compound, space group, system, theory, remark, result, observed
Sc₂InN₃, C2/m, "neutral V_In, relative to the pure elements, supercell of 36 atoms", PET-OMat-S (machine-learned potential), -, E_form 4.16 eV, -
RbCOF3, P21/c, "N substituting for O, 1 in 4", DFT-r2SCAN, -, calculated largest energy gap near the Fermi level 3.610 eV; calculated HOMO-LUMO gap 1.673 eV, -
HfZrO₄, P-4m2, "F_O (next to 2 Zr), F doping level: 6.25%", DFT-PBE, -, lattice parameter a 3.618 Å; c lattice constant 5.276 Å; mean dopant–neighbour distance over the 2 closest atoms 2.178 Å; per-atom volume change ΔV/V0 0.972 %, -
LiAgS, P4₂/mmc, -, DFT-PBEsol, -, highest Γ-point phonon frequency of the simulation cell 373.8 cm^-1, -
chalcopyrite AgAlSe2, I-42d, "(110) surface, 8.4 Å film", DFT (LDA), -, EA 4.08 eV, -
LiFe₂ZnAs₂(110) surface, Pmma, 5.8 Å thin film, DFT-PBE, doubtful, electronic density of states near the Fermi level (within about 0.2 eV) 0.935 states/eV per atom, -
Cd₂Hg₃ZnTe₆, Cm, -, DFT (LDA), -, VRH shear modulus G 15.80 GPa; isotropic Young's modulus in the Voigt–Reuss–Hill (VRH) scheme 42.65 GPa; ν_VRH 0.350; polycrystalline longitudinal sound velocity 3.102 km s⁻¹; transverse sound velocity vt of the polycrystalline aggregate 1.490 km s⁻¹; Debye temperature from elastic constants 156.7 K, -
WMoN(110) surface, I4₁md, 6.0 Å thin film, DFT-PBEsol, -, surface energy 3.05 J/m2, -
CuNi₃Sn₂(001) surface, Immm, 19.1 Å thin film, DFT-PBEsol, -, electronic density of states near the Fermi level (within about 0.2 eV) 0.686 states/eV per atom, -
BiBr3, C2/m, -, PBE+D3(BJ), -, lattice parameter a 7.154 Å; cell parameter along the b axis 12.39 Å; c lattice constant 6.846 Å; ρ 5.233 g cm⁻³; average nearest-neighbor distance ⟨dNN⟩ 2.885 Å; cell angle beta (conventional cell) 110.1 degrees, BiBr3 (P21/c): density = 5720 kg/m³ (298 K)
In2AlP2As, Cm, -, DFT-PBEsol, -, direction-averaged hole mass mh (harmonic mean) 0.165 mₑ, -
MgSiO₃(100) surface, C2/m, 5.2 Å thin film, MACE-MPA-0 (machine-learned potential), -, surface energy 0.81 J/m2, -
WSSe, -, atomically thin sheet, DFT-PBE, doubtful, EA 4.06 eV, -
PdBiSb(001) surface, P-1, 12.6 Å thin film, DFT-PBE, -, electronic density of states near the Fermi level (within about 0.2 eV) 0.510 states/eV per atom, -
half-Heusler LiInSn, F-43m, -, DFT-PBE, -, electronic density of states near the Fermi level (within about 0.4 eV) 0.125 states/eV per atom, -
ZnSiN₂, R3m, -, HSE06@PBE, -, calculated Eg 2.05 eV, -